Calculated properties

We ran PBEsol on tetragonal IrCo4 in I4/mmm and found that its density of states within about 0.4 eV of the Fermi level is 1.330 states/eV per atom, its spin polarisation near the Fermi level is -29.27 % and its largest spin moment on one atom is 1.694 μB.
We ran r2SCAN on a neutral C self-interstitial (C_i) in trigonal Hf3NbAl2C2 in P3m1 (supercell size: 32 atoms) and found that its density of states within about 0.4 eV of the Fermi level is 0.346 states/eV per atom.
When orthorhombic Cu2HgGeS2Te2 in Fmm2 is calculated with vdW-DF-cx (remark: doubtful: the average over energy may be far from the value at the Fermi level itself, and can even change the other way), the density of states within about 0.4 eV of the Fermi level is 0.160 states/eV per atom.
We ran PBEsol on a neutral In monovacancy (V_In) (site 1 of 7) in triclinic In7N6As in P1 (supercell size: 28 atoms) and found that its density of states within about 0.4 eV of the Fermi level is 0.102 states/eV per atom.